Calculated properties

HfSi5C3Ge3 (Pm); PBE; density of states within about 0.4 eV of the Fermi level 0.297 states/eV per atom
Ta4NbC5 (R-3m), under uniaxial strain of -1% in the [0001] direction; SevenNet-0 (machine-learned potential); energy relative to the unstrained cell 0.873 meV/atom; uniaxial stress, positive in tension -2.457 GPa
Sc2InN3 (P-3m1); PBEsol; lowest optical phonon at the zone centre (negative if imaginary) 119.5 cm⁻¹; mean electronic relative permittivity 9.550; long-wavelength refractive index (mean over directions) 3.090; birefringence (extraordinary less ordinary index) -0.064
In3GaSe4 (P3m1); PET-OMAD-S+D3(BJ) (machine-learned potential); bulk modulus 36 GPa